Calculated properties

Compound & Symmetry & Case & Method & Density of states within about 0.2 eV of the Fermi energy [states/eV per atom] \\
\hline
tetragonal RuNiAl3 & I4mm, No. 107 & (1 0 0)-oriented surface, slab thickness = 6.1 Å & PBE & 0.495 \\